Calculated properties

formula; method; d_min(adatom–Cu) at the lowest-energy adsorption site [Å]; adatom height at the lowest-energy site, relative to the outermost atom of the clean surface [Å]; q_Bader at the most stable adsorption site [e]; Hirshfeld spin moment (absolute value) of the adsorbed atom at its global-minimum adsorption site [μB]
adsorbed Ag monomer on compressively strained Cu(100) (3%, biaxial); r²SCAN+rVV10; 2.58; 1.93; -0.04; 0.00